According to r2SCAN on r2SCAN+rVV10 geometries, a surface Hf atom (bonded to 6 O, and to O of the adsorbate; 1.0 Å below the adsorbate-free surface's top heavy atom) beside the adsorbed product of the step O-Hf(NMe2)3* + H2O → O-Hf(NMe2)2(OH)* + HNMe2 (earlier: Hf(NMe2)4 binds at O-H and loses NMe2 as HNMe2) on hydroxylated monoclinic HfO2(001) surface (7.6 bridging OH/nm²) (coverage 0.95 × 10¹⁴ cm⁻²) (remark: the product may have lower forms) has a Q_Bader of Hf (ground state) of 2.66 e and a final-state Bader charge of Hf, including the core-hole charge of 2.81 e.